formula & space group & system & theory & result \\
\hline
rhombohedral Ta$_3$Ru$_2$ & R$\bar{3}$m & - & PBEsol & net magnetization 0.00 μB/atom \\
trigonal Sr$_3$Ca$_2$Pt$_4$Zn$_2$P$_6$ & P$\bar{3}$m1 & pair: Ca Sr & a learned potential, in random cells that it relaxed and DFT didn't & MLFF-predicted energy of ordering for MLFF-relaxed structures not relaxed in DFT 2 meV atom⁻¹ \\
rhombohedral Zr$_7$NbMo & R3 & (11$\bar{2}$0) facet & r2SCAN & surface energy γ 1.83 J m⁻² \\
tetragonal Ba$_2$YNbO$_6$ & I4/m & - & r2SCAN & net magnetization 0.00 μB/atom \\
PbSnSbO6 & P312 & - & r2SCAN & volume per atom 13.6 Å³ per atom \\
monoclinic ordered RbGa$_{0.5}$Al$_{0.5}$Sn$_2$ & P2$_1$ & temperature: 900, bands: hse06, carriers: holes, doping: 19 & AMSET without the carriers' screening of phonons (r2SCAN's bands fitted to HSE06's, with spin-orbit coupling) & ratio of POP to total scattering rate for holes in the pristine crystal at T = 900 K 69 %; hole POP scattering rate at 900 K (undoped crystal) 39.0 per ps; AMSET-predicted Seebeck coefficient α at n$_h$ = 10¹⁹ cm⁻³ and T = 900 K 453 μV K⁻¹ \\
TbCrO4 & I41/amd & (310) surface & r2SCAN+rVV10 & workfunction 5.16 eV \\
cubic Li$_3$Cd & Pm$\bar{3}$m & - & r2SCAN, for the best-conducting or the mean polarisation & first plasmon energy E$_p$ (best-conducting or mean polarisation) 8.41 eV \\